[DFT-r2SCAN] yttrium gallium sulfide (Y₃GaS₆) in Cmc2₁, (110) surface plane, S termination above Y, from the bulk band edges: electron affinity = 3.47 eV
[r²SCAN with HSE06 band edges] CuGa3As2Se2 in P-4m2, As vacancy (remark: further charges may be stable): transition level above valence band (+1/-1) = 0.40 eV, transition level below conduction band (+1/-1) = 0.57 eV